When orthorhombic Ni3Al2 [Fdd2] is calculated with LDA (remark: doubtful: it includes the strain energy of another functional's geometry), the formation energy per atom is -0.56 eV per atom. When Sc4In4Te3Se5 [Cm] is calculated with MS1 (remark: doubtful: it includes the strain energy of another functional's geometry), the formation energy per atom is -1.08 eV per atom.